Calculated properties

| Crystal | Space group | Functional | E_form [eV atom⁻¹] |
|---|---|---|---|
| C3HfMoTi | P3m1 | r²SCAN | -0.2 |
| LaMnO6Sb | P312 | r2SCAN+rVV10 | -2.5 |